Simulation summary

Compound & Case & Theory & Remark & Change in the mean electrostatic potential at PtS2's atoms relative to the polar layer's [V] \\
\hline
polar α-In$_{2}$Se$_{3}$-type monolayer Al$_{2}$Te$_{3}$ covered with a monolayer of PtS$_{2}$ & 2×2 on √3×√3R30° cells, polar layer strained, change on switching the dipole from away from PtS$_{2}$ to toward it & rev-vdW-DF2 with spin-orbit coupling & not checked against measurements; rough, as the gap is nearly or fully closed & 1.085 \\